{"formula": "GaBNAs", "sg": "Pmm2", "xc": "revTPSS", "density of states within about 0.2 eV of the Fermi level [states/eV per atom]": 0.353, "mean Fermi velocity [10⁵ m/s]": 5.842}
{"formula": "W2TiSi3", "sg": "Cm", "xc": "WC", "density of states within about 0.2 eV of the Fermi level [states/eV per atom]": 0.379}
{"formula": "Hg4CuAs3", "sg": "P-6m2", "xc": "MS2", "density of states within about 0.2 eV of the Fermi level [states/eV per atom]": 0.373}
{"formula": "SnZrTe4", "case": "sheet", "xc": "GGA-PBE", "density of states within about 0.2 eV of the Fermi level [states/eV per atom]": 0.317}
{"formula": "L12 Pd3Fe", "sg": "Pm-3m", "case": "-1.2% biaxial strain in the (001) plane", "xc": "GGA-PBE", "density of states within about 0.2 eV of the Fermi level [states/eV per atom]": 0.853, "mean Fermi velocity [10⁵ m/s]": 3.104, "spin polarisation near the Fermi level [%]": -47.13, "largest spin moment on one atom [μB]": 3.293, "experiment": "unstrained Pd3Fe (ordered, Pm-3m): ordered moment = 3.1 μB (for Fe)"}
{"formula": "CuCo", "sg": "P-6m2", "case": "under biaxial strain of -1.6% in the (11-20) plane", "xc": "GGA-PBEsol", "density of states within about 0.2 eV of the Fermi level [states/eV per atom]": 1.068, "mean Fermi velocity [10⁵ m/s]": 3.057, "spin polarisation near the Fermi level [%]": -67.44, "largest spin moment on one atom [μB]": 1.573, "energy relative to the unstrained cell [meV/atom]": 5.307, "mean in-plane stress, positive in tension [GPa]": -4.569}
{"formula": "SnInAg2", "sg": "P4/mmm", "xc": "r²SCAN+rVV10", "density of states within about 0.2 eV of the Fermi level [states/eV per atom]": 0.308, "mean Fermi velocity [10⁵ m/s]": 12.20}
{"formula": "rock salt InTe", "xc": "PBE+D3", "density of states within about 0.2 eV of the Fermi level [states/eV per atom]": 0.468, "mean Fermi velocity [10⁵ m/s]": 9.989}